Q: What does HSE06 give for a Ni substitutional on Nb in B-Nb2O5?
A: The minimum Ni–O interatomic distance in charge state +3 is 1.86 Å, the Δr(Ni) from the lattice site, q = +3 is 0.71 Å, the minimum Ni–O interatomic distance in charge state +1 is 1.91 Å, the Δr(Ni) from the lattice site, q = +1 is 0.53 Å, the minimum Ni–O interatomic distance in charge state -2 is 1.88 Å and the Δr(Ni) from the lattice site, q = -2 is 0.15 Å.